{"formula": "substitutional Ti on the Al site at the Σ5(210)[001] symmetric tilt grain boundary of CsCl-type RuAl", "case": "GB solute coverage = 2.51 atoms nm⁻²", "xc": "r2SCAN", "remark": "the solute's site lies off the boundary plane", "shortest Ti-Ru distance [Å]": 2.58, "shortest Ti-Al distance [Å]": 2.85, "shortest Ti-Ti distance [Å]": 2.98, "expansion normal to the boundary, relative to the clean one [Å]": 0.04}